Simulation summary

MGGAC predicts that CuAuAgSbSe₄ (P222) has a density of states N(E) averaged over approximately EF ± 0.2 eV of 0.671 states/eV per atom.